Computed values

DFT (r2SCAN) predicts that a free-standing [0001] nanowire (d = 0.87 nm) of tantalum nitride (TaN) (No. 187) (16 atoms per unit cell, composition Ta8N8, T = 300 K, transport along the wire axis) (remark: not checked against measurements; magnetic here, unlike the bulk, perhaps spuriously; another spin state competes) has a ballistic conductance for a Fermi level shift of -0.2 eV of 4.66 G₀, a ballistic conductance for a Fermi level shift of -0.1 eV of 4.44 G₀, a ballistic conductance for a Fermi level shift of +0.1 eV of 4.16 G₀ and a ballistic conductance for a Fermi level shift of +0.2 eV of 5.43 G₀.

PBEsol on rescaled r2SCAN geometries gives a free-standing [100] nanowire (d = 1.35 nm) of Cu (No. 225) (45 atoms per unit cell, T = 300 K, transport along the wire axis) (remark: not checked against measurements) a ballistic conductance for a Fermi level shift of -0.2 eV of 17.3 G₀, a ballistic conductance for a Fermi level shift of -0.1 eV of 17.9 G₀, a ballistic conductance for a Fermi level shift of +0.1 eV of 18.2 G₀ and a ballistic conductance for a Fermi level shift of +0.2 eV of 14.3 G₀.